- Ge at the [-111] Σ13 (431) symmetric tilt grain boundary in bcc Mo, substituting for Mo 2.9 Å from the boundary plane, one solute atom per 1.01 nm²: r²SCAN (remark: this method missed its lab check) E<sub>seg</sub> vs. substitutional solute in bulk Mo (E<sub>seg</sub> < 0: segregation favored) -0.10 eV